Computed values

1. CsTeO4 (I41/amd): DFT-PBE density of states N(E) averaged over approximately EF ± 0.4 eV 0.818 states/eV per atom
2. HfZrO4 (Pc): DFT (LDA) V/N 11 Å³ per atom
3. cubic Cs2SiF6 (Fm-3m), Ge_{Si} defect, 1-in-4 replacement: DFT (r2SCAN) energy of substitution 3.7 eV
4. 1T-TiSe2 (P-3m1), Nb substituting for Ti, under -3.6% of biaxial strain in the (0001) plane, 1 in 9: MACE-MPA-0 (machine-learned potential) (remark: doubtful: it includes the strain energy of another functional's geometry) energy of substitution 0.8 eV